Calculated properties

r2SCAN+rVV10 on rescaled r2SCAN geometries predicts that F at a vacancy trap on the N sublattice of Ti2CN (space group I41/amd) (F next to 6 Ti) (remark: not checked against measurements; the lowest interstitial has a host atom off its site, which may take a high barrier to reach; in the undisturbed crystal it would dissolve less, bind to vacancies much more strongly and perhaps move faster) has a binding energy of interstitial fluorine to the vacancy excluding ZPE (positive for attraction) of 5.23 eV and an E_b(F–vacancy) for interstitial F (positive = bound, incl. r²SCAN ZPE) of 5.24 eV. r2SCAN+rVV10 on rescaled r2SCAN geometries predicts that F at a vacancy trap on the C sublattice of molybdenum carbide (MoC) (space group P-6m2) (F next to 6 Mo and 8 C) (remark: not checked against measurements) has a binding energy of interstitial fluorine to the vacancy excluding ZPE (positive for attraction) of 4.87 eV and an E_b(F–vacancy) for interstitial F (positive = bound, incl. r²SCAN ZPE) of 4.92 eV. DFT-r2SCAN predicts that F trapped at a vacancy of W in WC (space group P-6m2) (F next to 2 W and 6 C) (remark: not checked against measurements) has a binding energy of interstitial fluorine to the vacancy excluding ZPE (positive for attraction) of 3.41 eV and a ZPE-corrected binding energy of interstitial fluorine to the vacancy (positive for attraction) of 3.45 eV.